{"formula": "Cu2FeSnS4", "sg": "P-42m", "case": "at 300 K", "xc": "DFT (r2SCAN)", "force from third-order IFCs as % of that from second-order IFCs at classical thermal displacements": 22, "percent of heat-carrying phonon scattering due to four-phonon processes": 17, "100 × κ_C/(κ_P + κ_C)": 1}
{"formula": "CaScIrO6", "sg": "P-31c", "case": "T/K = 600", "xc": "DFT (r2SCAN)", "force from third-order IFCs as % of that from second-order IFCs at classical thermal displacements": 23, "percent of heat-carrying phonon scattering due to four-phonon processes": 10, "100 × κ_C/(κ_P + κ_C)": 17}